First-principles data

formula; method; remark; result
Ni (100)/single-layer Bi2Te3; r²SCAN+rVV10 with HSE06 band edges; "the sheet didn't stay whole; this method failed a lab check: a barrier's change between two contacts, against spectra"; E_F − E_v at the interface 1.24 eV
Pm-3m ZrRh3(110) on I-42d CuAlS2(101); r²SCAN+rVV10; -; "minimum distance across the interface d_min 2.24 angstrom; interface dipole potential step ΔV -0.716 eV"
La on a GaP (100) substrate; DFT (r2SCAN); -; interface energy per unit area -3.21 J m-2
interface of Ge with SiSn (3.125% Sn) (substrate: Ge(110)); HSE06 + spin-orbit coupling; -; "barrier height for electrons going from the first layer to the second layer -0.419 eV; barrier height for holes going from the first layer to the second layer 0.503 eV; theoretical bandgap of the first layer 0.716 eV; theoretical bandgap of the second layer 0.800 eV"
Rh2Si on BAs(110); DFT (r2SCAN); -; interface energy per unit area 1.44 J m-2
Cu (100) grown on Ba2SnO4 (001); r²SCAN+rVV10; -; "minimum distance across the interface d_min 2.04 angstrom; interface dipole potential step ΔV 2.94 eV"
ZnWO4 (010) deposited on Ba2ZnAs2 (010); r²SCAN+rVV10 with HSE06 band edges; -; "barrier height for holes going from the film to the substrate -3.27 eV; barrier height for electrons going from the substrate to the film -0.0427 eV"
PtSi (011) grown on Y2O3 (110); r²SCAN+rVV10; this method failed a lab check: work of separation; interfacial work of separation 1.65 J m-2